## A-type lanthanum(III) oxide, Hf substituting for La complexed with N substituting for O (Hf_La–N_O), charge state +3, 4-fold coordinated O site, C1 symmetry
RPBE at r2SCAN's lattice results
N-O bond distance at the defect site: 1.379 angstrom

## Zr(cyclo[C(CH2)CHCHCHCH])(CH3O)(MeCp)(CH3) adsorbed on Al-terminated D023-ZrAl3(110)
rev-vdW-DF2 results
shortest C–Al bond length between adsorbate and surface: 2.05 angstrom
shortest O–Al bond length between adsorbate and surface: 1.89 angstrom
length of the longest Zr-C bond within the adsorbed species: 2.60 angstrom
r_max(C–C), adsorbate-internal bonds: 1.50 angstrom
r(Zr–O) within the adsorbate: 2.17 angstrom
r(C–O) within the adsorbate: 1.44 angstrom

## reaction SiHCl3* → SiHCl2* + Cl* on Ni-terminated δ-Ni2Si(100) (axes b < a < c) precovered with 5.7 CO per nm², lateral cell area: 1.05 nm²
harmonic transition-state theory on optB88-vdW//rev-vdW-DF2 results
remark: the same calculation in rev-vdW-DF2 missed its lab check on clean surfaces' barriers; the layer rearranges into a higher form than its reference, and a lower one may exist; it may split as it lands; the saddle has no imaginary mode on a rigid slab; the barrier may be too low, as DFT didn't follow the whole path
log10 of the rate constant of the forward reaction in s⁻¹ at 200 °C: 7.2
log10 of the rate constant of the forward reaction in s⁻¹ at 300 °C: 8.1
log10 of the rate constant of the forward reaction in s⁻¹ at 400 °C: 8.7

## lone nickel adatom on monolayer WS2
rev-vdW-DF2 results
remark: the same calculation in r2SCAN+rVV10 missed its lab check on barriers
surface migration energy by the hopping mechanism, easiest direction: 0.885 eV

## α-quartz SiO2 (10-10) slab, vicinal silanol coverage 7.6 nm⁻², etch step (*O)Si(OH)3 + H2O(g) → *OH + Si(OH)4(g) (H2O breaking the last Si-O back bond, with a neighbouring group of the surface as the proton's relay; once the site has reacted with 2 H2O), 1.31 nm² slab model
r2SCAN+rVV10 results
pre-reaction highest occupied energy level of the slab with respect to vacuum: -8.03 eV
pre-reaction lowest unoccupied energy level of the slab with respect to vacuum: -1.66 eV
change in outward dipole moment per cell from the initial surface to the transition state: -0.37 e Å

## rock-salt MgO with 4 Be for Mg in 16 formula units, one quasi-random cell, (001) film clamped to the lattice of NbN, space group P1, pseudocubic axes a ≤ b
DFT-LDA results
remark: not checked against measurements; the rock-salt cell is far from its ideal form; the film keeps a shear from its dopants' order; includes local shifts around the defects
polarization P from ionic displacements and formal charges: 4.8 μC/cm2

## H-terminated AlN(0001)-(2×2) with N adatoms, reaction CH3(g) + H* → CH4(g) (abstraction by a radical) at a surface N adatom, lateral cell area of 1.00 nm²
transition-state theory on HSE06-D3(BJ)//r2SCAN+rVV10 results
remark: r2SCAN+rVV10 missed its lab check on barriers; a higher saddle may lie on the way; the barrier may be largely the molecule's release from another site
log10 of the gas-surface reaction rate in s⁻¹ per free site at a reactant gas pressure of 1 Torr and 1100 °C: 2.3
log10 of the gas-surface reaction rate in s⁻¹ per free site at a reactant gas pressure of 1 Torr and 1350 °C: 2.7
log10 of the gas-surface reaction rate in s⁻¹ per free site at a reactant gas pressure of 1 Torr and 1600 °C: 3.0

## wurtzite BeO [P63mc], interstitial Ar, with the pure elements as reservoirs
HSE06 hybrid DFT results
remark: a lower state may be missing; not checked against measurements
energy of defect formation with the Fermi level at the gap centre: 12.72 eV
energetically most favorable charge state, Fermi level halfway between VBM and CBM: 0.00 e
formation energy E_f of the defect with charge 0 for a Fermi level at the top of the valence band: 12.72 eV
formation energy E_f of the defect with charge -2 for a Fermi level at the top of the valence band: 28.50 eV
formation energy E_f of the defect with charge -4 for a Fermi level at the top of the valence band: 46.80 eV

## HfZrO4 [Pc], Al on Hf's site next to Ti on Hf's site, polar orthorhombic phase, Hf and Zr in alternate (001) planes, charge -2, spin 1/2, about C1 symmetry, nucleus: Zr with 7 O at 2.05 to 2.24 Å, 3.39 Å from the atom with the most spin
PBEsol on HSE06 geometries results
net spin within the atom's Voronoi cell: 0.013 electrons

## reaction Ti(CH3)2Cp2(g) + 2 SiH3N(CH3)2(g) → TiSi2(s) + 2 CpH(g) + 2 CH3NCH2(g) + 1/2 C2H4(g) + 3 H2(g) + CH4(g)
rev-vdW-DF2 results
remark: this method missed its lab check, putting depositions too far uphill
ΔE_rxn (electronic): 2.61 eV
reaction free energy at 200 °C with each gas at 1 bar: -1.26 eV
reaction free energy at 300 °C with each gas at 1 bar: -1.98 eV
reaction free energy at 400 °C with each gas at 1 bar: -2.69 eV

## breaking of the Si-Ge bond in a cluster model of SiGe, Si(GeH3)(OH)2-GeH3, on reaction with F⁻ in the aqueous phase, 1 M etchant, no further explicit water, associative path
LC-ωPBE-D3(BJ)/SMD//B3LYP-D4 results
remark: this method missed its lab check; the change with temperature is unreliable; with so few waters the barrier may be far off; ωB97M-V's barriers for Ge and SiGe are far above those from measured etch rates
per-bond log10 TST rate (rate in s⁻¹) for 1 M etchant at T = 80 °C: 9.1

## polar orthorhombic (Pca21) HfO2 with Li on 6.25% of the cation sites and compensating vacancies on 4.69% of the O sites, stress-free, one quasi-random Hf30Li2O61 cell, uniform polarization reversal with oxygen crossing the cation planes, through Pbcm
r2SCAN+rVV10 results
mean anion displacement relative to the cations: 0.793 angstrom
effective charge of an anion over its travel: -1.91 e